Computed values

Compound  Space group  System  Method  Electronic density of states near the Fermi level (within about 0.2 eV) [states/eV per atom]  E(ε) − E(0) [meV atom⁻¹]  Uniaxial normal stress (compression negative) [GPa]
Mg4Pd3In intermetallic  P4/mmm  +1.2% [001] uniaxial strain  GGA-PBEsol  0.326  0.155  0.110